{"formula": "orthorhombic TcSc", "sg": "#51", "xc": "r2SCAN", "largest atomic moment [μB]": 0.78, "magnetisation [T]": 0.00, "size of the spin polarisation at Fermi level [%]": 0.0, "lead of parallel spins over the best other order [meV per magnetic atom]": -16}